r²SCAN run on tetragonal TaNbNiRh [P4mm] finished: formation energy from the elements = -0.33 eV per atom
r²SCAN run on tetragonal TiNi5Al4 [P4/mmm] finished: formation energy from the elements = -0.61 eV per atom
r²SCAN run on monoclinic LiTaAs2O6 [C2] finished: formation energy from the elements = -2.03 eV per atom
r2SCAN+rVV10 run on monoclinic C14H14Cl2Zr [C2/c] finished: formation energy from the elements = -0.21 eV per atom
r2SCAN+U run on orthorhombic CrVO5 [Pnma] finished: formation energy from the elements = -1.96 eV per atom
r²SCAN run on monoclinic Ce3Si2S8Cl [C2/c] finished: formation energy from the elements = -1.78 eV per atom
r²SCAN run on tetragonal Y2Ni3RuGe4 [P-4m2] finished: formation energy from the elements = -0.71 eV per atom
r²SCAN run on trigonal NiPt3Ag2 [P-3m1] finished: formation energy from the elements = -0.08 eV per atom